Mo2Nb2O11 (P-1) was studied in r²SCAN+U with the gap of HSE06, with independent particles, where its k (film, λ = 248 nm) equals 0.96 and its n (film, λ = 248 nm) equals 2.91. Within r²SCAN+rVV10 with the gap of HSE06, with independent particles, GaNa3P2 (Ibam) is found to have a k (film, λ = 248 nm) of 2.01 and a n (film, λ = 248 nm) of 2.58. Within r²SCAN with the gap of HSE06, with independent particles, Cu2SiSe3 (Cc) is found to have a k (film, λ = 248 nm) of 1.56 and a n (film, λ = 248 nm) of 2.41. Within r²SCAN+rVV10 with the gap of HSE06, with independent particles, CuBiOSe (P4/nmm) is found to have a k (film, λ = 248 nm) of 1.46 and a n (film, λ = 248 nm) of 2.62.